Calculated properties

With r2SCAN+rVV10//rev-vdW-DF2, we obtain for SiH2Cl2 adsorbed on Si-terminated NbSi2(10-12) precovered with 5.2 I per nm² (1.53 nm² cell) (remark: the same calculation in rev-vdW-DF2 missed its lab check on clean surfaces; the surface itself rearranges) a chemisorption or physisorption energy (negative if bound) of -0.53 eV.
Calculations on the reaction [C4H7O]* + Hf(MeCp)2Me(OMe) → Me* + [C4H7O]Hf(MeCp)2(OMe)* (Hf(MeCp)2Me(OMe) = methoxo(methyl)bis(methylcyclopentadienyl)hafnium) at a full inhibitor layer of butanal (bound by butanal → C4H7O* + ½ H2; 3.8 per nm²) on bare Ru(0001) (1.57 nm² cell) with r2SCAN+rVV10 (remark: an unconfirmed saddle) yield a reacting Hf···O separation at the transition state of 3.82 Å, a reacting Hf···C separation at the transition state of 3.00 Å, a reacting C···Ru separation at the transition state of 3.86 Å and a reacting O···Ru separation at the transition state of 2.04 Å.
With r²SCAN, we obtain for an In atom (bonded to 5 O; to 6 O without the defect; 2.66 Å from the defect) at an O vacancy (charge 0; the missing O was bonded to 3 In and 1 Zn; nearest metals In at 2.0 Å, In at 2.0 Å, In at 2.7 Å, Zn at 2.7 Å and Zn at 2.9 Å) in amorphous oxide of In and Zn in the atomic ratio 1:3 (remark: not checked against measurements; a learned potential made the glass; it may ionize in a larger cell; with the core hole its sign may differ) an initial-state chemical shift of the In 1s binding energy from its mean in the defect-free film of 0.16 eV and an In 1s binding energy shift without final-state effects, relative to the same atom in the absence of the defect of 0.10 eV.
Calculations on the reaction Rh(acac)3(g) + 24 O3(g) → Rh(s) + 15 CO2(g) + 21/2 H2(g) + 24 O2(g) (acac: acetylacetonate) with RPBE//rev-vdW-DF2 (remark: this method missed its lab check, putting depositions too far uphill) yield a ΔE_el for the reaction of -81.55 eV, a reaction free energy ΔG(T = 200 °C, p_i = 1 bar for each gas) of -99.02 eV, a reaction free energy ΔG(T = 300 °C, p_i = 1 bar for each gas) of -102.31 eV and a reaction free energy ΔG(T = 400 °C, p_i = 1 bar for each gas) of -105.57 eV.